First-principles data

Within DFT-r2SCAN, Ru5Pt3Al8 (Pm-3m) is found to have a cell volume per atom of 13.4 Å³ per atom.
The (001) surface plane of Ge1 Hf1 Ta1 (P4/nmm) (7.4 Å film) was studied in optB88-vdW, where its electron work function equals 3.41 eV.
The (100) surface plane of O2 Sr1 (Cmcm) (12.9 Å film) was studied in DFT-HSE06, where its calculated band gap E_g equals 3.94 eV.
Within DFT-HSE06, Ta substituting for Au (next to 10 Au and 2 Sn) in Au5Sn (R32) (1 in 20) is found to have an energy of substitution of 0.72 eV.
A sheet of InS (R-3m) (3 layers) was studied in DFT (LDA), where its directionally averaged hole effective mass (harmonic mean) equals 4.491 m₀.
Within DFT-r2SCAN, the (001) surface plane of Nb3 Ru1 (Cmcm) (4.5 Å film) is found to have an average nearest-neighbor distance of 2.590 Å, a slab thickness d between the centres of the outermost atoms of 2.239 Å and a shortest interatomic distance d_min of 2.540 Å.
Within SCAN+rVV10, As1 Ba9 Bi2 O3 (P-3m1) (remark: doubtful: it includes the strain energy of another functional's geometry) is found to have an energy relative to the composition-weighted average of Ba3BiO and Ba3AsO in their Pm-3m forms of 3.609 meV atom⁻¹.
A gallium-on-tin substitution (Ga_{Sn}) (next to 4 S and 2 Te) in Pt1 S6 Sn3 Te2 (Cm) (1 in 12) was studied in DFT-HSE06 (remark: doubtful: it includes the strain energy of another functional's geometry), where its energy of substitution equals 0.17 eV.
Within DFT-r2SCAN, a neutral silver monovacancy (V_{Ag}) in Ag6 Ba2 Sr1 (P-31m) (27-atom cell) is found to have an average outward movement of the atoms coordinating the defect site of 0.007 Å and a maximum change in position of a host atom of 0.086 Å.
Within r2SCAN+SOC, the (10-10) surface plane of Hf2 N1 (P-3m1) (8.3 Å film) (remark: doubtful: it includes the strain energy of another functional's geometry) is found to have a surface energy γ of 2.80 J m-2.
Within DFT-r2SCAN, Ga2 La1 Pd1 Zn1 (I-4m2) is found to have a cell volume per atom of 19.6 Å³ per atom.
Mo substituting for Ta in L12 TaCo3 (Pm-3m) (1 in 8) was studied in r2SCAN+rVV10 (remark: doubtful: it includes the strain energy of another functional's geometry), where its energy of substitution equals 0.97 eV.